{"formula": "bilayer of MoSSe (Se-Mo-S from the bottom) on MoSSe (S-Mo-Se from the bottom) midway between AbA BcB and AbA CaC stacking", "case": "strain: -2% biaxial, stacking order: bottom → top, anions: uppercase", "xc": "optB86b-vdW", "remark": "not checked against measurements; sensitive to the choice of valence shells", "energy relative to AbA BcB stacking [meV per unit cell]": 13.17, "vertical distance between the nearest atomic planes of adjacent layers [angstrom]": 3.368}